Calculated properties

[DD-PBE0 on HSE06 geometries] 4H-SiC, F substituting for C next to a Si vacancy, 4H polytype, charge +1, spin 1, on the hexagonal site of Si and the quasi-cubic site of C, about Cs symmetry, nucleus: Si with 4 C at 1.83 to 1.91 Å, 1.83 Å from the atom with the most spin, mean of 2 alike, the lower in isotropic coupling's size of 2 such (remark: the isotropic part lacks core polarization): isotropic part of the ²⁹Si hyperfine tensor = 11.0 MHz, ²⁹Si dipolar hyperfine coupling T (A∥ = a_iso + 2T) = -0.30 MHz
[DD-PBE0 on HSE06 geometries] Si-I, Pt at a substitutional site next to interstitial H, charge 0, spin 1/2, about Cs symmetry, nucleus: Si with 4 Si at 2.35 to 2.36 Å, 5.94 Å from the atom with the most spin, mean of 2 alike (remark: the isotropic part lacks core polarization): isotropic part of the ²⁹Si hyperfine tensor = -19.9 MHz, ²⁹Si dipolar hyperfine coupling T (A∥ = a_iso + 2T) = -4.35 MHz
[DFT-HSE06] alpha-quartz SiO2 (space group P3221), F substituting for O next to F substituting for O, charge -1, spin 1/2, about C1 symmetry, nucleus: Si with 3 O at 1.65 to 1.68 Å and 1 Si at 2.35 Å, 2.35 Å from the atom with the most spin (remark: this charge is never the stable one; the isotropic part lacks core polarization): isotropic part of the ²⁹Si hyperfine tensor = -528 MHz, ²⁹Si dipolar hyperfine coupling T (A∥ = a_iso + 2T) = -24.3 MHz
[r2SCAN on HSE06 geometries] β-Si3N4 (space group P63/m), Ti on Si's site, charge -2, spin 1, about Cs symmetry, nucleus: Si with 4 N at 1.63 to 1.76 Å, 3.0 Å from the atom with the most spin, mean of 2 alike (remark: the isotropic part lacks core polarization): isotropic part of the ²⁹Si hyperfine tensor = -23.8 MHz, ²⁹Si dipolar hyperfine coupling T (A∥ = a_iso + 2T) = -0.89 MHz